DFT results

diamond cubic Si in Fd-3m, Sb on Si's site next to a vacancy of Si, charge 0, spin 1/2, about Cs symmetry, nucleus: Si with 3 Si at 2.36 to 2.50 Å, 3.67 Å from the atom with the most spin, mean of 2 alike
functional: r²SCAN on HSE06 geometries
remark: the ground state is unsure
net spin on the atom (in its Voronoi cell): 0.018 electrons

4H-carborundum, pair made of a B substitutional on C and a F substitutional on C, 4H polytype, charge +1, spin 1/2, on the quasi-cubic site of C and the quasi-cubic site of C, about C1 symmetry, nucleus: C with 4 Si at 1.84 to 1.89 Å, 1.84 Å from the atom with the most spin
functional: r²SCAN on HSE06 geometries
remark: this charge is never the stable one
net spin on the atom (in its Voronoi cell): 0.032 electrons

baddeleyite-type hafnium dioxide, pair made of a F substitutional on O and an O monovacancy, charge 0, spin 1/2, on the O site with 4 Hf at a mean 2.20 Å and the O site with 3 Hf at a mean 2.08 Å, about C1 symmetry, nucleus: Hf with 6 O at 2.04 to 2.25 Å, 3.29 Å from the atom with the most spin
functional: PBEsol on HSE06 geometries
net spin on the atom (in its Voronoi cell): 0.067 electrons